First-principles data

Ge3As2Te6 in R-3m, no spin by r²SCAN+rVV10 -> computed band-gap energy 0.00 eV